Simulation summary

| Compound | Space group | System | Method | Remark | Result |
|---|---|---|---|---|---|
| the bcc W(110) / 28.2 O atoms per nm² / bcc W(110) junction | - | listed from the bottom up, close-packed rows parallel | DFT-PBEsol | the same calculation in r2SCAN missed its lab check; an idealized interface; a small or negative work is unsure; a lower structure may exist | W<sub>sep</sub> at the weakest cut 0.00 J/m^2 |
| ZnInGaO<sub>4</sub> (zinc indium gallium oxide) | R3m | Ca at the Zn position, modeled as ordered, uncharged defect | DFT-PBEsol | its small supercell probably lowers the symmetry | d(Ca–O) to the closest O atom 2.15 angstrom; spring constant for stretching between calcium and the closest oxygen atom 7.0 eV/Å²; distance from Ca to each of its 2nd to 4th closest O neighbours 2.19 angstrom; Ca–O stretching force constant for the 2nd to 4th nearest O atoms 6.2 eV/Å²; Ca–O distance (5th nearest O atom) 2.41 angstrom; Ca–O stretching force constant for the 5th nearest O atom 1.3 eV/Å² |
| Mn_W + H adatom pair in a suspended 2H-WSe<sub>2</sub> monolayer | - | - | rev-vdW-DF2 | the same atoms are lower as another defect; such values missed their lab check | (0/-) acceptor level above the valence band 1.18 eV; (0/-) acceptor level below the conduction band 0.42 eV; position of the 0/-1 defect transition level relative to E<sub>vac</sub> -4.13 eV; (-/2-) double acceptor level above the valence band 2.41 eV; (-/2-) double acceptor level below the conduction band -0.82 eV; position of the -1/-2 defect transition level relative to E<sub>vac</sub> -2.90 eV |
| HfCl<sub>4</sub> on the bare ZrN(100) surface | - | undissociated, 0.73 molecules/nm² | rev-vdW-DF2 | - | minimum Hf-N distance between adsorbate Hf and surface N 2.08 angstrom |
| single potassium adatom on suspended monolayer PtSe<sub>2</sub> (1T polytype) without defects | - | initial adsorption site, periodic layer of 48 atoms per supercell | r²SCAN+rVV10 | the spin state depends on the k-mesh | energy of the highest occupied state referenced to the atom-side vacuum level -3.41 eV; E<sub>LUMO</sub> vs. vacuum level on the side with the atom -3.13 eV |
| clean (100) surface of TiN | - | intact adsorbed Si2Cl6, adsorbed at a surface density of 0.86 × 10¹⁴ per cm² | r²SCAN on r²SCAN+rVV10 geometries | partly dissociated, with a bond stretched by over 18% | electron work function (EWF) with adsorbate 4.71 eV |
| film of SiO<sub>2</sub> on (001) Si<sub>0.5</sub>Ge<sub>0.5</sub> fully strained to Si | - | O atom (bonded to 2 Si at 1.61 to 1.67 Å with an angle of 134°; 3.0 Å from the defect's centre; 1.4 Å into the amorphous SiO2 from the interface) at a Si dangling bond (backed by two Si and one Ge, a centre of the Pb family) with B in place of the Si (charge -1; spin moment 1 μB; 1.1 Å into the Si0.5Ge0.5 from the interface) in a stack | PBEsol ΔSCF on HSE06 geometries | atoms' shifts narrowly missed their lab check; one small model of the interface; the alloy is an ordered stand-in | ΔE<sub>init</sub>(O 1s) relative to the mean binding energy inside defect-free a-SiO<sub>2</sub> -0.45 eV; final-state contribution to the O 1s core-level shift relative to the mean line inside defect-free amorphous SiO<sub>2</sub> -0.88 eV |
| the third transition state in the aqueous cleavage of the Ge-N bond of Ge(OH)3-NHGe(OH)3 (a cluster model of the oxidised surface of a nitride of Ge) by F⁻ | - | 3 further explicit waters, etchant at 1 mol/L, associative path; at this point: H transfer | ωB97M-V/SMD//B3LYP-D4 | - | WBI of the Ge–N bond to the leaving group 0.40; IAO charge on the central Ge atom 1.71 e; IAO-derived partial atomic charge on the N being displaced -0.90 e |
| the gas-phase dissociation SiH3(OMe) → SiH2(OMe) + H | - | - | CCSD(T)//ωB97X-D3(BJ) | not checked against measurements | bond dissociation energy D_0 3.94 eV |
| SiCl<sub>4</sub> on fluorinated r-SnO<sub>2</sub>(110) with terminal and bridging F densities of 4.7 and 4.7 nm⁻² | - | coverage 0.78 per nm², reacted: split into SiFCl3 (with F from the surface, unbound) and Cl (on Sn), 1 Si-Cl bond opened | HSE06-D3//r²SCAN+rVV10 | not checked against measurements; depends on the slab's thickness; other products may be lower | reactive adsorption energy from the gas (negative if exothermic) -1.30 eV |
| an extra Na atom in porous organosilicate glass (SiCOH) with two methyl groups to three Si | - | charge 0, mean over cells' lowest sites | DD-PBE0 on r²SCAN geometries | not checked against measurements; the glass is a bond-switching model | solution energy with a gas-phase Na atom as reference -0.09 eV |
| Si | - | substitutional Cu, charge +1, spin 1, about C3v symmetry, nucleus: Si with 4 Si at 2.35 to 2.36 Å, 5.94 Å from the atom with the most spin, mean of 6 alike | DD-PBE0 on HSE06 geometries | the ground state is unsure; the isotropic part lacks core polarization | Fermi-contact hyperfine coupling a for silicon-29 -5.69 MHz; ²⁹Si anisotropic hyperfine parameter b (with A∥ = a + 2b) -2.20 MHz |
| the gas-phase dissociation GeMe3(acac) → GeMe2(acac) + CH3 | - | acac: acetylacetonato | r²SCAN-D4//ωB97X-D3(BJ) | not checked against measurements | bond dissociation energy D_0 2.15 eV |
| amorphous multicomponent oxide with In, Ga and Zn cations in a mole ratio of 2:1:1 | - | H atom (neighbours Zn at 1.70 Å (which has 4 O), In at 1.82 Å (5 O); nearest O at 2.62 and 2.65 Å) at an O vacancy holding one H (charge +1; as H on metal; the missing O was bonded to 1 In, 1 Ga and 2 Zn; nearest metals In at 1.9 Å, Zn at 2.0 Å, Zn at 2.1 Å, Ga at 2.2 Å and Ga at 3.6 Å) | LAK on r²SCAN geometries | such values missed their lab check, which had only other elements; a learned potential made the glass | quadrupolar coupling C_Q(²H) 0.086 MHz; asymmetry parameter of the nuclear quadrupole interaction 0.02 |
| monoclinic HfO<sub>2</sub> | P2<sub>1</sub>/c | Au interstitial, charge +1, atom: Hf with 7 O at 2.06 to 2.25 Å and 1 Au at 2.65 Å, 2.7 Å from the defect | PBEsol ΔSCF on r²SCAN geometries | such values missed their lab check, which had only other elements; the frozen core may make Hf's shifts 10 to 20% too large | Hf 4f XPS chemical shift relative to the defect-free host 0.24 eV |
| Mo<sub>3</sub>Al intermetallic | Pm-3n | off-center N on the Mo site | DFT-PBEsol | not checked against measurements | ΔE<sub>f</sub> relative to the most stable N site (Mo-rich limit set by E<sub>f</sub> = 0 for a native defect) 1.91 eV; ΔE<sub>f</sub> relative to the most stable N site (Al-rich limit set by E<sub>f</sub> = 0 for a native defect) 1.23 eV; E<sub>f</sub> − E<sub>f</sub>,min for N sites at mid-range chemical potentials 1.57 eV |
| polar orthorhombic (Pca21) ZrO2 with Sc on 6.25% of the cation sites and Ta on 6.25% of the cation sites | - | stress-free, one quasi-random Zr28Sc2Ta2O64 cell | hybrid DFT (HSE06) | - | ⟨ε^S⟩, static relative permittivity 25.0; static relative permittivity ε<sub>r</sub> along the long axis a at constant strain 21.1; static dielectric tensor component ε<sub>22</sub> at constant strain 27.1; ε<sub>33</sub>^S (static, polar axis c) 26.7 |
| splitting of cyclo[CH(O)CH<sub>2</sub>CH<sub>2</sub>CHCHCH<sub>2</sub>CH<sub>2</sub>CH] into cycloocta-1,5-diene and atomic oxygen on ruthenium (0001) (all species adsorbed) | - | cod: 1,5-cyclooctadiene | harmonic transition-state theory on optB88-vdW//rev-vdW-DF2 | the same calculation in rev-vdW-DF2 missed its lab check on barriers | log10(k<sub>f</sub>/s⁻¹) at 200 °C 6.8; log10(k<sub>f</sub>/s⁻¹) at 300 °C 7.9; log10(k<sub>f</sub>/s⁻¹) at 400 °C 8.8; 300 °C reverse rate constant per site at unit coverages, log10(k/s⁻¹) -1.0 |
| Ta(NH)Cl<sub>5</sub>* dissociation into TaCl<sub>5</sub>* + NH* on the nitrogen-terminated (10-11) surface of ε-TaN | - | - | harmonic transition-state theory on r²SCAN+rVV10//rev-vdW-DF2 | the same calculation in rev-vdW-DF2 missed its lab check on barriers; further bonds break past the saddle | log10(k<sub>f</sub>/s⁻¹) at 200 °C -5.1; log10(k<sub>f</sub>/s⁻¹) at 300 °C -1.8; log10(k<sub>f</sub>/s⁻¹) at 400 °C 0.5; 300 °C reverse rate constant per site at unit coverages, log10(k/s⁻¹) -14.1 |
| the gas-phase ligand exchange WOF4 + Al(CH3)3 → WO(CH3)F3 + Al(CH3)2F | - | - | ωB97M-V//ωB97X-D3(BJ) | not checked against measurements | ΔH<sub>TS</sub> (298 K, singlet, step 2 of 2, vs. separated reactants) -43.5 kJ mol⁻¹ |
| arsenic–indium neutral-atom pair in isolation | - | lowest electronic state identified | scalar-relativistic r²SCAN | - | highest occupied molecular orbital energy at a separation of 0.7 Å -2.58 eV; highest occupied molecular orbital energy at a separation of 0.8 Å -3.78 eV; highest occupied molecular orbital energy at a separation of 0.9 Å -6.57 eV; highest occupied molecular orbital energy at a separation of 1 Å -7.25 eV; highest occupied molecular orbital energy at a separation of 1.1 Å -7.19 eV; highest occupied molecular orbital energy at a separation of 1.2 Å -6.91 eV |
| ethylenediamine-assisted hydrolysis of the Si–Si bond in the silicon cluster model Si(SiH<sub>3</sub>)(OH)<sub>2</sub>-SiH<sub>3</sub> in aqueous solution | - | 3 extra explicit H2O, [etchant] = 1 M, associative pathway | LC-ωPBE-D3(BJ)/SMD//B3LYP-D4 | this method missed its lab check | free energy of activation ΔG<sub>act</sub> (25 °C, max. rise from reactants or any prior minimum) 57.5 kJ mol⁻¹; log10 of the Eyring rate constant per bond (s⁻¹) at 25 °C and 1 M etchant 2.7 |
| Mo_i in a-SiN:H ([H] = 20 at.%) | - | q = +4 e, Fermi level in mid-gap, arithmetic mean over the global-minimum sites of the cells | HSE06 on r²SCAN geometries | not checked against measurements; the glass is a bond-switching model; charge or spin leaves the guest in some cells | solution energy with a gas-phase Mo atom as reference 2.44 eV |
| alpha-Ga2O3 | R-3c | La on Ga's site | DD-RSH-CAM | - | spectral width of the emission at room temperature (e⁻ capture, initial q = +1) 0.81 eV |
| t-Hf<sub>0.5</sub>Zr<sub>0.5</sub>O<sub>2</sub> (110) slab in vacuum (P42/nmc, 6 cation layers) | - | indexed using lattice parameters 3.6, 3.6 and 5.2 Å, alternating planes of hafnium and zirconium, uptake of 2 H<sub>2</sub>O per 26 Å² cell on each face | r²SCAN+rVV10 | not checked against measurements; it may have no barrier to the lower form; only metastable | effective coordination number in cation layer 1 from the surface, averaged over both faces 7.6; effective coordination number in cation layer 2 from the surface, averaged over both faces 6.3; effective coordination number in cation layer 3 from the surface, averaged over both faces 6.8 |
| clean (110) facet of Mo | - | MoO2Cl2 adsorbed on a full inhibitor layer of hexanethiol (bound by HexSH → C6H13* + S* + ½ H2; 2.6 per nm²), surface cell area 1.54 nm² | transition-state theory on r²SCAN+rVV10 | not checked against measurements; the inhibitors move aside, over an unknown barrier; with estimated vibrations | E<sub>a</sub>(molecular desorption, 400 °C) in the Arrhenius rate law 2.40 eV; log10 of the desorption prefactor of the molecularly adsorbed species in s⁻¹ at 400 °C 18.2; log10(k<sub>des</sub>/s⁻¹) for molecular desorption at 250 °C -5.0; log10(k<sub>des</sub>/s⁻¹) for molecular desorption at 400 °C 0.2; log10(k<sub>des</sub>/s⁻¹) for molecular desorption at 550 °C 3.5 |
| the reaction MoH2Cp2(g) + 2 SiH3CH3(g) → MoSi2(s) + 6 C2H2(g) + 6 H2(g) | - | - | ωB97M-V with measured sublimation enthalpies and rev-vdW-DF2's formation energy of the solid | this method missed its lab check | heat of reaction at 298 K (ΔH) 11.17 eV |
| zero-bias MIM junction of FE Hf<sub>0.5</sub>Zr<sub>0.5</sub>O<sub>2</sub>(111) (Pca2_1) with Co(0001) on both sides | - | single-domain ordered-alloy slab with 6 cation planes, hexagonal close-packed cobalt strained to match it, abrupt contacts, P = 0 for cubic fluorite | r²SCAN+rVV10 | the same calculation in HSE06 missed its lab check | electron barrier Φ<sub>e</sub> at the interface with negative bound polarization charge 1.55 eV; Schottky barrier for electrons Φ<sub>Bn</sub> (P toward the contact) 1.54 eV; φ<sub>Bp</sub> at the interface where P points from the electrode into the film 3.04 eV; hole barrier height for polarization directed toward the interface 3.06 eV |
| non-crystalline SiO<sub>2</sub> with 4.1 surface OH groups per square nanometer | - | reaction [C6H4N3]* + HfCp(NMe2)3 → NMe2* + [C6H4N3]Hf(C5H5)(NMe2)2 (HfCp(NMe2)3 = (cyclopentadienyl)tris(dimethylamido)hafnium) at a full inhibitor layer of benzotriazole (bound by benzotriazole + OH* → C6H4N3* + H2O; 2.1 per nm²), surface cell area 1.45 nm², p = 10 Pa | transition-state theory on optB88-vdW//r²SCAN+rVV10 | not checked against measurements; an unconfirmed saddle; one patch of a glass that a learned potential made; the separated products may be too high; the slab has a lower form; with estimated vibrations | log10 of the net turnover frequency in s⁻¹ at 150 °C, neglecting competing reactions -5.6; log10 of the net turnover frequency in s⁻¹ at 250 °C, neglecting competing reactions -5.3; log10 of the net turnover frequency in s⁻¹ at 350 °C, neglecting competing reactions -5.3 |
| GaMe3 adsorbed on GaN(0001), with NH2 on three in four of the top Ga atoms and NH3 on the rest | - | undissociated, 0.95 molecules/nm² | r²SCAN+rVV10 | the slab has an unscreened polarization field | deformation energy of the surface 0.22 eV; adsorbate distortion energy 0.36 eV; interaction energy of adsorbate and substrate frozen in their adsorbed geometries -1.40 eV; dispersion component of the adsorption energy from the nonlocal correlation functional -0.37 eV |
| the Os vacancy on Os/Si-terminated CsCl-type OsSi(110) | - | ideal cut | PBEsol + transition-state theory with r²SCAN vibrations | the same calculation in r2SCAN missed its lab check on pure metals' adatoms; this ideal face wouldn't be stable in equilibrium | lg D<sub>defect</sub> (D in cm²/s, 300 °C, along [001]) -22.4; lg(δD) for surface mass transport parallel to [001], δD in cm³/s, T = 100 °C, stoichiometric crystal -44.8; lg(δD) for surface mass transport parallel to [001], δD in cm³/s, T = 300 °C, stoichiometric crystal -33.1; lg(δD) for surface mass transport parallel to [001], δD in cm³/s, T = 400 °C, stoichiometric crystal -29.8 |
| pair of neutral Rh atoms in vacuum | - | for the lowest-energy unrestricted determinant found | scalar-relativistic LDA | unlike r2SCAN's | number of excess majority-spin electrons at a distance of 1.2 Å 0.00; number of excess majority-spin electrons at a distance of 1.3 Å 0.00 |